Calculated properties

| formula | space group | functional | remark | mixing enthalpy with respect to P2/m NbSn2PtTe8 and P2/m NbSn2PtSe8 [meV per atom] |
|---|---|---|---|---|
| monoclinic Nb1 Pt1 Se1 Sn2 Te7 | Pm | rev-vdW-DF2 | doubtful: the cell and its end members may not have kept one structure | 6.489 |